Calculated properties

compound; space group; system; method; remark; result
one B atom on free-standing monolayer h-BN with a divacancy; -; -; HSE06-D3(BJ) on r2SCAN+rVV10 geometries; "r2SCAN+rVV10 missed the one such barrier measured; only between two bound sites, not for getting free; leaving the opening costs more; changing places with one of the sheet's atoms may be far easier; partly strain, at r2SCAN+rVV10's lattice constant"; permeation barrier across the sheet relative to the landing site 0.01 eV
4H-CSi; P63mc, no. 186; Cu-for-Si substitution, 4H polytype, charge 0, spin 3/2, on the hexagonal site of Si, about C3v symmetry, nucleus: C with 4 Si at 1.88 to 1.89 Å, 4.75 Å from the atom with the most spin, mean of 3 alike; r2SCAN on HSE06 geometries; in a test radical the isotropic part was over 25% off the all-electron value; "A_iso(¹³C) 4.61 MHz; dipolar ¹³C hyperfine coupling constant T (A∥ = a_iso + 2T) 1.33 MHz"
monoclinic HfO2; P21/c, no. 14; H interstitial next to a C-for-O substitution, O site in a shell of 4 Hf, mean radius 2.20 Å, charge states -2 and -3 with net moments of 1 μB and 0 μB respectively; HSE06; "one charge is never the lowest (negative U); the pair isn't bound at some charges"; "offset ΔQ of the potential energy curve minima for charge states -2 and -3 2.49 amu^½ Å; ΔR_max between charge states -2 and -3 0.10 Å"
polar orthorhombic (Pca21) HfO2 with Ce on 6.25% of the cation sites; -; lattice-matched to the polar phase's (111) plane under 0% biaxial strain, own minimum-energy orientation, cation disorder from a single Hf30Ce2O64 SQS; r2SCAN+rVV10; not checked against measurements; ΔE relative to the polar Pca2_1 film 0.0 meV per formula unit
amorphous In-Ga-Zn oxide (In:Ga:Zn = 1:1:2); -; "Ga atom (with a share of the trapped electrons; neighbours O at 1.87, 1.87, 2.16 and 2.34 Å; nearest metal Ga at 2.68 Å; 1.59 Å from the defect) at an O vacancy (charge 0; the missing O was bonded to 2 Ga and 1 Zn; nearest metals Ga at 1.6 Å, Ga at 1.6 Å, Zn at 2.4 Å, Zn at 3.2 Å and Zn at 3.6 Å)"; LAK ΔSCF on r2SCAN geometries; "not checked against measurements; a learned potential made the glass"; Ga 2p BE shift vs. mean Ga BE of the defect-free film -0.17 eV
single Ru interstitial in borosilicate glass containing four B per 15 Si atoms; -; q = 0, cell-to-cell mean; r2SCAN; "not checked against measurements; the glass is a bond-switching model"; migration energy barrier to a distance of 10 Å, referenced to the lowest site 1.14 eV
solid Ru(C5Me5)(CO)2Cl; -; molecular solid, space group: P21/c, formula units per primitive cell: 4; PBE0-D4//rev-vdW-DF2; the same calculation in rev-vdW-DF2 missed its lab check on differences between like compounds; "electronic sublimation energy (no vibrational corrections) 104.7 kJ mol⁻¹; enthalpy of sublimation at 298 K, estimated as the static sublimation energy minus 2RT 99.7 kJ mol⁻¹; dispersion component (D4) of the static energy of sublimation 91.0 kJ mol⁻¹"
gas-phase reaction AlH2(iPr-amd) → AlH2(CH3CH(CH3)NC(CH3)NCHCH3) + CH3; -; iPr-amd: N,N'-diisopropylacetamidinate; r2SCAN+rVV10//PBE0-D3(BJ); "not checked against measurements; a structure keeps a stray imaginary mode"; ΔH_rxn at 298 K 284.6 kJ mol⁻¹
clean Ge(001) 2×1; -; "reaction Al (second layer) + Ge (top layer) → Al (top layer) + Ge (second layer) (direct exchange between the top two layers; the two bonded atoms swap places directly, with no adatom or vacancy to help), surface cell area 2.56 nm²"; rev-vdW-DF2//r2SCAN+rVV10; "not checked against measurements; its electronic state is in doubt"; "forward reaction barrier, E_a,fwd 0.88 eV; backward reaction barrier 1.20 eV"
Al dangling bond bonded to three N, close to the interface of Si3N4 on polar Al0.25Ga0.75N faces; -; 0.7 Å deep in Al0.25Ga0.75N, measured from interface 1, its cation face (0001) adjoining Si3N4; TASK; "one site in one model; one charge is only metastable; the same calculation in HSE06 failed its lab check on Si and SiC"; energy of the 0/-1 transition level relative to the valence-band edge of Al0.25Ga0.75N 3.98 eV
non-crystalline Al2O3 with 7.2 surface OH groups per square nanometer; -; "reaction O-H* + WCl5 → O-WCl4* + HCl at a full inhibitor layer of aniline (bound by aniline + OH* → C6H6N* + H2O; 4.5 per nm²), 1.11 nm² slab cell, gas phase at 10 Pa"; transition-state theory on HSE06-D3(BJ)//r2SCAN+rVV10; "not checked against measurements; from a constrained structure, not a true saddle; its electronic state is in doubt; one patch of a glass that a learned potential made; the final products' energy is unknown; the slab has a lower form; with estimated vibrations"; "log10 of the site-normalised net rate (s⁻¹) at 250 °C, parallel reactions not considered -25.7; log10 of the site-normalised net rate (s⁻¹) at 400 °C, parallel reactions not considered -20.1; log10 of the site-normalised net rate (s⁻¹) at 550 °C, parallel reactions not considered -16.5"
NH2NH on (CH3)3CN-precovered Mo(110) (1.7 (CH3)3CN/nm²); -; 1.75 nm² surface supercell; RPBE//rev-vdW-DF2; "the same calculation in rev-vdW-DF2 missed its lab check on clean surfaces; the clean surface's cell may differ in width"; change in E_ads with respect to the pristine surface (positive = less strongly bound) 0.09 eV
SiOCH model surface of methylated a-SiO2 (2.8 Si-CH3/nm², 1.4 OH/nm²); -; "reaction Hacac → acac* + H* (by O-H scission, opening one of the surface's Si-O bonds; Hacac = acetylacetone (enol)), 1.45 nm² slab cell, gas phase at 10 Pa"; transition-state theory on ωB97M-V//r2SCAN+rVV10; "r2SCAN+rVV10 missed its lab check on sticking probabilities; a lower path may exist; one patch of a glass that a learned potential made; the slab may have a lower form; with estimated vibrations"; "log10 of the site-normalised net rate (s⁻¹) at 150 °C, parallel reactions not considered -12.0; log10 of the site-normalised net rate (s⁻¹) at 250 °C, parallel reactions not considered -10.0; log10 of the site-normalised net rate (s⁻¹) at 350 °C, parallel reactions not considered -8.6; log10 of the site-normalised net rate (s⁻¹) at 450 °C, parallel reactions not considered -7.7"
Si–Ge bond scission in aqueous Si(GeH3)(OH)2-GeH3, a molecular model of SiGe, by H2O with the aid of H3PO4; -; with 3 extra explicit water molecules and 1 M etchant, via an associative route; PBE0-D3(BJ)/SMD//B3LYP-D4; this method missed its lab check; "Gibbs free energy of the reactant complex relative to the separated reactants at 25 °C 14.8 kJ mol⁻¹; first transition-state free energy referenced to the reactants at infinite separation (silicon–oxygen bond formation, 25 °C) 68.5 kJ mol⁻¹; ΔG(INT1, adduct) at 25 °C relative to separated reactants 64.7 kJ mol⁻¹; Gibbs free energy of TS2 (Si–Ge bond cleavage with H transfer) relative to the separated reactants at 25 °C 79.9 kJ mol⁻¹; Gibbs free energy of the second intermediate (bond cleaved, new group on the central atom) relative to the separated reactants at 25 °C 60.8 kJ mol⁻¹; free energy of the third transition state (2 hydrogen transfers) relative to the isolated reactants at 25 °C 64.6 kJ mol⁻¹"
elementary step CH3CHO* + * → CH3CO* + H* on Rh(111); -; -; optB88-vdW//rev-vdW-DF2; not checked against measurements; ΔE_rxn (species adsorbed separately) -0.59 eV
As_2O≡Ga• centre near the interface of Al2O3 on Ga-terminated GaAs(001); -; 0.7 Å into the GaAs from interface 1, the upper cation-terminated (001) face of GaAs against Al2O3, Fermi level at the VBM of GaAs, against H2 molecules; HISS; "one site in one model; not checked against measurements"; "formation energy relative to the H-passivated site (q = +1) -0.43 eV; formation energy relative to the H-passivated site (q = 0) 0.97 eV; formation energy relative to the H-passivated site (q = -1) 2.23 eV"
pair of neutral Fe atoms in vacuum; -; most stable electronic state found within the spin-unrestricted approach; scalar-relativistic MP2; unlike r2SCAN's; "difference between the numbers of majority- and minority-spin electrons at 0.35 Å 0.00; difference between the numbers of majority- and minority-spin electrons at 0.9 Å 4; difference between the numbers of majority- and minority-spin electrons at 1.2 Å 2; difference between the numbers of majority- and minority-spin electrons at 1.5 Å 2"
C at the Σ11 (113)[1-10] symmetric tilt grain boundary in fcc Cu; -; interstitial, 1.18 solute atoms per nm²; r2SCAN + Landauer transport; this method missed its lab check on pure metals' clean boundaries; "Δγ_GB (specific resistance change from the clean GB) 0.145 fΩ m²; AR 0.210 fΩ m²; mean electron reflectivity 19.2 %; area-normalised Landauer conductance, G/A 0.9165 ×10¹⁵ S/m²"
CoCp adsorbed on Co/Si-terminated CoSi(100) precovered with 13.7 Si per nm²; -; 1.17 nm² surface supercell; r2SCAN+rVV10//rev-vdW-DF2; "the same calculation in rev-vdW-DF2 missed its lab check on clean surfaces; the slab's lower magnetic state isn't used"; "reaction energy of formation from solid cobalt, gaseous CH4 and gaseous H2 5.26 eV; change in E_ads with respect to the pristine surface (positive = less strongly bound) 0.25 eV"
TiN(111) with a full monolayer of O at the next-layer N lattice sites and 1/3 ML H bonded to O; -; reaction O-H* + RuCp2 → O-Ru(C5H5)* + CpH (RuCp2 = bis(cyclopentadienyl)ruthenium), 0.93 nm² surface unit cell; optB88-vdW//r2SCAN+rVV10; "r2SCAN+rVV10 missed its lab check on barriers; the path was followed in a higher electronic state"; "activation energy from the adsorbed state 2.17 eV; saddle-point energy relative to the isolated reactants 1.16 eV"
amorphous InGaZnO4 of low density (4.75 g/cm³); -; "O atom (neighbours Zn at 1.96 Å (which has 4 O), Zn at 2.02 Å (4 O), In at 2.12 Å (3 O), Zn at 2.13 Å (4 O); 3.42 Å from the defect) at an O vacancy (charge +1; the missing O was bonded to 1 In, 1 Ga and 1 Zn; nearest metals In at 1.8 Å, Zn at 2.0 Å, Ga at 2.8 Å, In at 3.6 Å and Zn at 4.0 Å)"; LAK on r2SCAN geometries; "a learned potential made the glass; this form is never the stable one in HSE06"; "spin-up minus spin-down s-electron count in the atomic PAW sphere 0.007 electrons; p-orbital spin population in the atom's PAW sphere 0.099 electrons"
H2PO4⁻-assisted hydrolysis of the Si–O bond in Si(OH)3-OSi(OH)3 (SiO2 cluster model) in aqueous solution; -; with 3 extra explicit water molecules and 1 M etchant, via an associative route; PBE0-D3(BJ)/SMD//B3LYP-D4; this method missed its lab check; "Gibbs free energy of the reactant complex relative to the separated reactants at 25 °C -25.3 kJ mol⁻¹; Gibbs free energy difference ΔG at 25 °C of transition state 1 (Si-O formation accompanied by H transfer) with respect to the sum of the isolated reactants 46.6 kJ mol⁻¹; free energy ΔG of the reaction intermediate referenced to infinitely separated reactants (adduct, 25 °C) 40.1 kJ mol⁻¹; Gibbs free energy of TS2 (Si–O bond cleavage with H transfer) relative to the separated reactants at 25 °C 46.0 kJ mol⁻¹; ΔG of the product complex vs. separated reactants (25 °C) -8.2 kJ mol⁻¹"
gas-phase electron-impact dissociative ionization MgI(NH2) + e⁻ → I⁺ + Mg(NH2) + 2e⁻; -; -; PBE0-D3(BJ)//ωB97X-D3(BJ); not checked against measurements; thermochemical threshold E_th(0 K) 13.81 eV
initially bare AlN(10-10), after adsorbing 3.2 HBr per nm²; -; reaction HBr(g) → HBr(surface, split or whole), 0.93 nm² cell; HSE06//r2SCAN+rVV10; not checked against measurements; "avg. reaction energy, zero to current coverage -3.32 eV; incremental reaction energy, averaged from 2.2 per nm² up to this coverage -3.02 eV"
aqueous conversion of [Fe(C2H7O7P2)(H2O)4]²⁺ (octahedral, sextet, ligand bound by 2 phosphoryl O, protonated at alcohol O and phosphoryl O ×3) to [Fe(C2H7O7P2)(H2O)5]²⁺ (octahedral, sextet, ligand bound by 1 phosphoryl O, protonated at alcohol O and phosphoryl O ×3); -; "balanced by liquid water; ligand, in any protonation state: 1-hydroxyethane-1,1-diphosphonate"; LC-ωPBE-D3(BJ)/SMD//B3LYP-D4 with no outer waters; not checked against measurements; Gibbs energy change under standard-state conditions at 25 °C 9.9 kJ mol⁻¹
gaseous Ru(cyclo[CH2CHCHCHCHCH])(cymene); -; cymene: p-cymene; ωB97X-D3(BJ); -; electric dipole magnitude 1.97 D
the aqueous equilibrium [Fe(H2O)6]²⁺ + C2H2N3⁻ ⇌ [Fe(C2H2N3)(H2O)5]⁺ + H2O; -; ligand, in any protonation state: 1,2,4-triazole; r2SCAN-D4/SMD//B3LYP-D4 with 12 explicit outer waters; "the same calculation in ωB97M-V/SMD missed its lab check; the method's mean absolute error on like measurements is 1.9 log units"; decadic logarithm of the complexation constant at 25 °C 5.3
gaseous SnH(tBu); -; name: (tert-butyl)hydridotin; ωB97M-V//ωB97X-D3(BJ); not checked against measurements; ionization energy (adiabatic) 7.39 eV
the aqueous cleavage of the Ge-H bond of Ge(SiH3)(OH)2-H (a cluster model of SiGe) by OH⁻; -; 3 further explicit waters, etchant at 1 mol/L, associative path; DLPNO-CCSD(T)/CBS//B3LYP-D4 plus ωB97M-V/SMD solvation; this method missed its lab check; ΔG of the product complex vs. separated reactants (25 °C) -13.4 kJ mol⁻¹
AlMe3 adsorbed on bare Nb(110); -; coverage 0.81 per nm², intact; r2SCAN+rVV10; "this method missed its lab check; counts from the monomer, though the vapour can be largely dimers; at best metastable, as a reacted form is lower in r2SCAN+rVV10"; E_slab+ads − E_slab − E_ads,free -2.43 eV
amorphous In2O3; -; "O atom (of a hydroxyl; neighbours In at 2.17 Å (which has 6 O), In at 2.35 Å (6 O); H at 0.995 Å; 0.99 Å from the defect) at interstitial H (charge +1; as a hydroxyl; nearest metals In at 2.4 Å, In at 2.4 Å, In at 2.8 Å, In at 2.9 Å and In at 3.3 Å)"; HSE06 ΔSCF on r2SCAN geometries; "a learned potential made the glass; without the cell's charged background, about 0.2 eV higher per unit of positive charge"; O 1s BE shift vs. mean O BE of the defect-free film 0.88 eV
elementary step CH3N(CH2)CH3* + * → CH3N(CH)CH3* + H* on Co(0001); -; -; optB88-vdW//rev-vdW-DF2; not checked against measurements; ΔE_rxn (species adsorbed separately) 0.02 eV